Simulation summary

Formula	Symmetry	Theory	Real part of the dielectric function at 633 nm	ε″(633 nm)
Ca2Ag3Zn4	Fmmm	r2SCAN meta-GGA	-20	11
MgHf2Rh4Zn	R-3m	r2SCAN meta-GGA	-6.6	12
LaY2Rh9	R-3m	r2SCAN meta-GGA	-13	29
VNi9In2	P4/mmm	r2SCAN meta-GGA	-11	27
YAuAl3	I4mm	r2SCAN meta-GGA	-1.7	27
ZrTi2Cu	P4/mmm	r2SCAN meta-GGA	-3.6	21
Eu3Ga2	C2/c	r2SCAN meta-GGA	-2.7	15
Nb5CuSn3	P63/mcm	r2SCAN meta-GGA	2.0	20
Zr4RhCu3	R-3m	r2SCAN meta-GGA	-5.9	14
HfZr2Sb2	P4/mbm	r2SCAN meta-GGA	1.1	19
Sr2Pt4ZnAs3	P-4m2	r2SCAN meta-GGA	-0.70	14
Rh2AuIn	P4/mmm	r2SCAN meta-GGA	-4.5	21
Zn2Ga3	P-3m1	r2SCAN meta-GGA	-40	22
ordered CaRh2Sb0.5As1.5	P-4m2	r2SCAN meta-GGA	-5.0	11
MgIrZnSi	P63mc	r2SCAN meta-GGA	4.9	12
LaIn2Al	P4/mmm	r2SCAN meta-GGA	-20	28
ScNiIrSi3	I4/mmm	r2SCAN meta-GGA	5.0	16
AgTiS2	R-3m	r2SCAN meta-GGA	1.7	7.5
Ca4Pd3Ag	P4/mmm	r2SCAN meta-GGA	-12	7.0
TaMn2	Fd-3m	r2SCAN meta-GGA	4.8	29
ordered Ba0.75Ca0.25Au	P4/mmm	r2SCAN meta-GGA	-2.6	5.2
Li2Pt	P6/mmm	r2SCAN meta-GGA	5.1	8.6
Sc4Rh2PtZn	R-3m	r2SCAN meta-GGA	-4.7	8.7
La2CoPd3Ge4	P4mm	r2SCAN meta-GGA	-0.96	11
Ni2PtCu	Cmmm	r2SCAN meta-GGA	-12	19
Rh5Ir2Pt	I4/mmm	r2SCAN meta-GGA	-35	34
Yb3Ge5	P-62m	r2SCAN meta-GGA	9.5	20
BaSr2As6	Cmmm	r2SCAN+rVV10	-1.2	7.8
Sr2CaGa	P4/mmm	r2SCAN meta-GGA	-8.4	5.2
Pd8Zn3As2	Cmmm	r2SCAN meta-GGA	-6.3	17
gadolinium hexaboride	Pm-3m	r2SCAN meta-GGA	-0.39	2.4
ζ-Fe2N-type divanadium carbide	-	r2SCAN meta-GGA	3.5	28